Simulation summary

hexagonal aluminum nitride (AlN) (P6$_{3}$mc), B solute atom at an Al lattice site near the I1 SF on (0001), charge 0 | DFT (r2SCAN) | Bader charge of B (on the site nearest the fault plane): 2.17 e | distance from B to its nearest atom (on the site nearest the fault plane): 1.679 Å | Bader charge of B (far from the fault): 2.18 e | distance from B to its nearest atom (far from the fault): 1.653 Å | relaxation volume (far from the fault): -10.0 Å³
monoclinic GaAl$_{7}$N$_{8}$ (gallium aluminum nitride) (Cm), B$_{i}$ defect, an ordered alloy | DD-RSH-CAM (remark: a lower state may be missing; this method missed its lab check) | transition level above valence band (+3/+2): 3.03 eV | transition level below conduction band (+3/+2): 2.96 eV | transition level above valence band (+2/+1): 3.44 eV | transition level below conduction band (+2/+1): 2.55 eV | transition level above valence band (+1/0): 4.16 eV | transition level below conduction band (+1/0): 1.82 eV
Ga(NH$_{2}$)$_{2}$⁻ + Cl dissociation channel of electron attachment to an isolated GaCl(NH$_{2}$)$_{2}$ molecule | B2GP-PLYP-D3(BJ)//ωB97X-D3(BJ) (remark: not checked against measurements) | thermochemical threshold energy at 0 K: 3.14 eV
CNH$_{2}$* dissociation into NH$_{2}$* and C* on the Si-terminated PtSi(011) surface (lattice parameters b < a < c) | RPBE//rev-vdW-DF2 (remark: the surface itself rearranges; a much lower path may exist) | activation barrier from the adsorbed reactant: 1.87 eV
reaction CH$_{2}$C(O)CHC(CH)O* + O* → CH$_{2}$C(O)CHC(C)O* + OH* on the Co(0001) surface | harmonic transition-state theory on r2SCAN+rVV10//rev-vdW-DF2 (remark: the same calculation in rev-vdW-DF2 missed its lab check on barriers; its magnetic state may differ from rev-vdW-DF2's) | log10 of the forward rate constant in s⁻¹ (200 °C, per site at unit coverages): -1.1 | log10 of the forward rate constant in s⁻¹ (300 °C, per site at unit coverages): 1.4 | log10 of the forward rate constant in s⁻¹ (400 °C, per site at unit coverages): 3.2 | log10 of the backward rate constant in s⁻¹ (300 °C, per site at unit coverages): 4.5
amorphous InGaZnO_x (In/Ga/Zn molar ratio 2/1/2), O atom (neighbours Ga at 1.88 Å (which has 4 O), Zn at 2.07 Å (4 O), In at 2.25 Å (6 O), In at 2.37 Å (5 O); 2.31 Å from the defect) at an O vacancy (charge +2; the missing O was bonded to 2 In and 1 Zn; nearest metals In at 2.1 Å, In at 2.4 Å, Zn at 2.7 Å, Ga at 3.1 Å and Zn at 3.4 Å) | LAK ΔSCF on r2SCAN geometries (remark: not checked against measurements; a learned potential made the glass; without the cell's charged background, about 0.2 eV higher per unit of positive charge) | core-level O 1s binding-energy shift (relative to its element's mean in the defect-free film): 0.58 eV
monoclinic Ca$_{4}$Zr$_{3}$O$_{10}$ (calcium zirconium oxide) (P2$_{1}$/c) | DD-PBE0 on r2SCAN+rVV10 geometries (remark: the Ruddlesden-Popper cell can't hold tilts that may lower it) | computed band gap: 6.3 eV
shorted PbTiO$_{3}$ FeCAP (P4mm phase, (001) orientation) with RuO$_{2}$-terminated SrRuO$_{3}$(001) on both sides, 17 cation planes thick, ending in PbO, at -3% biaxial strain, cubic perovskite SrRuO3 strained to fit the film, abrupt single-domain model | PBEsol on r2SCAN+rVV10 geometries (remark: the same calculation in HSE06 missed its lab check; sensitive to spin; carriers spilled into the film in r2SCAN+rVV10, so barriers and fields reflect a pinned band edge, not the interface) | electron barrier (interface that the polarization points away from): 1.41 eV | electron barrier (interface that the polarization points toward): -0.30 eV | hole barrier (interface that the polarization points away from): 0.29 eV | hole barrier (interface that the polarization points toward): 2.01 eV
adsorbate-free W(110), surface W atom (bonded to H and 10 W, and to 2 C of the adsorbate; 0.1 Å above the adsorbate-free surface's top heavy atom) beside intact adsorbed acetylacetone (enol), coverage 0.88 per nm² | r2SCAN ΔSCF on r2SCAN+rVV10 geometries (remark: its lab check passed, but had no case like this) | core-level W 4f7/2 binding energy (from the Fermi level, calibrated to one measured line): 31.29 eV | core-level W 4f7/2 binding-energy shift (relative to the substrate's own line): -0.10 eV | initial-state part of the W 4f7/2 shift (relative to the substrate's own line): 0.00 eV | final-state (screening) part of the W 4f7/2 shift (relative to the substrate's own line): -0.10 eV
cubic ruthenium (Ru) (Fm$\bar{3}$m), substitutional Ta on the Ru site at the (111) intrinsic stacking fault | r2SCAN (VASP) | relaxation volume (far from the fault): 4.3 Å³
O-deficient, B-doped monoclinic HfO$_{2}$ (P21/c), 6.25% of cation sites holding B and 1.56% of O sites empty for charge neutrality, stress-free, one quasi-random Hf30B2O63 cell | HSE06 on r2SCAN+rVV10 geometries (remark: not checked against measurements) | energy relative to the polar Pca21 phase: -69.7 meV per formula unit
low quartz (silica), V$_{O}$ defect, net spin 1 μB at charge +1 and 0 μB at charge 0, in a metastable form at charge 0 | DFT (r2SCAN) (remark: one charge is never the lowest (negative U); such barriers missed their lab check, and real ones can be far lower) | Marcus capture barrier (electron capture at charge +1): 0.17 eV | classical capture barrier from the configuration-coordinate curves (hole capture at charge 0): 1.25 eV | Marcus capture barrier (hole capture at charge 0): 1.20 eV
gaseous TiCl4, name: titanium tetrachloride | ωB97M-V without VV10//ωB97X-D3(BJ) (remark: not checked against measurements) | mean static electronic polarizability: 13.9 Å³
the gas-phase ion-pair formation e⁻ + PH2(OEt) → PH(OEt)⁺ + H⁻ + e⁻ | B2GP-PLYP-D3(BJ)//ωB97X-D3(BJ) (remark: not checked against measurements) | thermochemical threshold energy at 0 K: 10.37 eV
anation of [SnCl$_{5}$(H$_{2}$O)]⁻ by Cl⁻ to [SnCl$_{6}$]²⁻ in aqueous media (leaving group H$_{2}$O) | ωB97M-V/SMD//B3LYP-D4 with no outer waters (remark: this method missed its lab check; the method's mean absolute error on like measurements is 8.1 log units) | log10 of the binding constant at 25 °C: 5.2 | standard Gibbs energy of reaction at 25 °C: -29.6 kJ/mol
gas-phase reaction Ir(hfac)(CO)2 + H2 → IrH(CO)2 + Hhfac, hfac: hexafluoroacetylacetonato | transition-state theory on r2SCAN-D4//ωB97M-V (remark: not checked against measurements; the saddle lies below the separated products; oxidative addition wasn't searched) | log10 of the rate per molecule in s⁻¹ under 100 Pa of the co-reactant (200 °C): -9.9 | log10 of the rate per molecule in s⁻¹ under 100 Pa of the co-reactant (300 °C): -6.2 | log10 of the rate per molecule in s⁻¹ under 100 Pa of the co-reactant (400 °C): -3.6
hydroxylated m-HfO$_{2}$($\bar{1}$11) surface (OH coverage: 2.3 nm⁻² terminal, 2.3 nm⁻² bridging), band of the O-H stretch of hydrogen-bonded OH bonded to two Hf (2 modes per cell) at the reacting site before the step O-H* + MoO2Cl2 → O-MoO2Cl* + HCl, 1.3 nm² cell | rev-vdW-DF2 (remark: such values missed their lab check in r2SCAN+rVV10) | harmonic wavenumber (intensity-weighted mean): 2947 cm-1
tetragonal zirconia (ZrO$_{2}$) (P4$_{2}$/nmc), Sr$_{Zr}$ defect, in the growth that favours it most, with chemical potentials relative to the elements of -5.68 eV for Sr and -8.96 eV for Zr | r2SCAN with HSE06 band edges (remark: not checked against measurements) | formation energy with Fermi level at valence band top (charge 0): 3.62 eV | formation energy with Fermi level at valence band top (charge -2): 6.54 eV | formation energy with Fermi level in mid gap: 0.83 eV
low-density amorphous InGaZnO$_{4}$ (5.53 g/cm³) with one O atom replaced by F, at an O site originally bonded to Zn at 1.96 Å, In at 2.05 Å, In at 2.07 Å | DD-PBE0 (remark: a learned potential made the glass; not checked against measurements; one site in one model; the ion has left its site, so it's more like an interstitial near a neutral vacancy) | transition level below conduction band (+1/-1): 0.29 eV
amorphous InGaZnO_x (In/Ga/Zn molar ratio 1/3/6), Zn atom (bonded to 4 O; 3.72 Å from the defect) at interstitial H (charge -1; as a hydroxyl; nearest metals Zn at 2.4 Å, Zn at 2.5 Å, Zn at 2.6 Å, Ga at 2.6 Å and Zn at 3.0 Å) | DFT (r2SCAN) (remark: not checked against measurements; a learned potential made the glass; metals trap two of the electrons, and in HSE06 such forms are almost never as stable as charge +1; includes a lasting rearrangement of the glass; without the cell's charged background, about 0.2 eV higher per unit of positive charge; with the core hole its sign may differ) | initial-state Zn 1s binding-energy shift (relative to its element's mean in the defect-free film): 0.36 eV | initial-state Zn 1s binding-energy shift (relative to the same atom without the defect): -0.14 eV
defect-free freestanding 1H-MoSe$_{2}$ monolayer with one Ar atom on it | transition-state theory on r2SCAN+rVV10 (remark: not checked against measurements; rough, by a factor of ten or more; no tunnelling) | log10 of the rate of crossing the barrier through the sheet in s⁻¹ (per opening, from the gas at 1 bar, 25 °C): -182.3 | log10 of the prefactor for crossing the barrier through the sheet in s⁻¹ (per opening, from the gas at 1 bar, 25 °C): 5.0 | log10 of the rate of crossing the barrier through the sheet in s⁻¹ (per opening, from the gas at 1 bar, 400 °C): -77.6 | log10 of the prefactor for crossing the barrier through the sheet in s⁻¹ (per opening, from the gas at 1 bar, 400 °C): 5.3
e + GeI → Ge+ + I- + e (ion-pair production, gas phase) | r2SCAN-D4//ωB97X-D3(BJ) (remark: not checked against measurements) | thermochemical threshold energy at 0 K: 7.97 eV
polar orthorhombic ZrO$_{2}$ whose cation sites are 3.12% Al and 3.12% Gd, with 1.56% of the O sites vacant to compensate, stress-free, one quasi-random Zr30AlGdO63 cell, single domain, axis 1 the long one and 3 along the polarization as counted from fluorite | DFT (r2SCAN) (remark: not checked against measurements) | elastic constant C44: 76 GPa | elastic constant C55: 65 GPa | elastic constant C66: 103 GPa
an isolated pair of neutral Mn and Re atoms, lowest electronic state found, head-on collision, by centre-of-mass energy | scalar-relativistic ωB97M-V (remark: not checked against measurements; lacks spin-orbit coupling, which matters here) | distance of closest approach (at 1 eV): 2.076 Å | distance of closest approach (at 3 eV): 1.765 Å | distance of closest approach (at 10 eV): 1.467 Å | distance of closest approach (at 30 eV): 1.269 Å | distance of closest approach (at 100 eV): 1.047 Å